| crystal | symmetry | system | method | e²qQ/h for ²⁵Mg [MHz] | spin density integrated over the atom's Voronoi cell [electrons] |
|---|---|---|---|---|---|
| MgO | Fm-3m | Ti_Mg–V_O, charge 0, spin 1, about C4v symmetry, nucleus: Mg with 5 O at 2.09 to 2.11 Å, 4.08 Å from the atom with the most spin | DD-PBE0 on HSE06 geometries | 1.59 | -0.035 |